Calculated properties

We ran GGA-PBEsol on Mg in a dilute Al–Mg alloy at 205 °C and +0.4 GPa (remark: positive pressure is hydrostatic tension) and found that its exchange barrier is 0.434 eV, its lattice relaxation volume of the solute is 4.80 Å3 and its ν_0 is 5.43 THz.